crystal	symmetry	case	method	remark	result
Zr2CuSi4	Cmcm	r2SCAN structure, axes c < a < b	HSE06 + Boltzmann transport with a constant relaxation time	the same calculation in r2SCAN missed its lab check on Hall coefficients for a constant mean free path; a component's sign depends on the scattering that is assumed; so anisotropic that a polycrystal's value can lie far from the mean	ordinary Hall effect (OHE) coefficient in a weak a-axis magnetic field at 295 K (negative for electrons) 8.21 ×10⁻¹⁰ m³/C; normal Hall coefficient at 295 K (low field along b, negative for n-type conduction) -0.338 ×10⁻¹⁰ m³/C; low-field ordinary RH (295 K, H ∥ c) 11.0 ×10⁻¹⁰ m³/C; orientation-averaged normal Hall coefficient at 295 K (low field, negative for n-type conduction) 6.30 ×10⁻¹⁰ m³/C
rock-salt LaS	Fm-3m	-	PBEsol + Boltzmann transport with electron-phonon scattering	the same calculation in r2SCAN missed its lab check on Hall coefficients for a constant mean free path; without dispersion, so weakly bound layers or chains may lie too far apart	low-field Hall coefficient R0 at T = 295 K -2.83 ×10⁻¹⁰ m³/C; 295 K carrier Hall mobility (phonon scattering only) 21 cm2/V·s
SnPdMgLi	F-43m	-	r2SCAN + Boltzmann transport with electron-phonon scattering	this method missed its lab check on Hall coefficients for a constant mean free path	low-field Hall coefficient R0 at T = 295 K 2.10 ×10⁻¹⁰ m³/C; 295 K carrier Hall mobility (phonon scattering only) 26 cm2/V·s
beta-SrSi2	I4_1/amd	r2SCAN-optimized geometry	HSE06 + Boltzmann transport with a constant relaxation time	the same calculation in r2SCAN missed its lab check on Hall coefficients for a constant mean free path; a component's sign depends on the scattering that is assumed	ordinary Hall effect (OHE) coefficient in a weak a-axis magnetic field at 295 K (negative for electrons) 3.80 ×10⁻¹⁰ m³/C; low-field ordinary RH (295 K, H ∥ c) 0.502 ×10⁻¹⁰ m³/C; orientation-averaged normal Hall coefficient at 295 K (low field, negative for n-type conduction) 2.70 ×10⁻¹⁰ m³/C